DFT results

- Na5LiO6 in R32: DFT (r2SCAN) (remark: doubtful: the cell and its end members may not have kept one structure) energy of mixing from LiO and NaO in the P-6m2 structure 66.98 meV/atom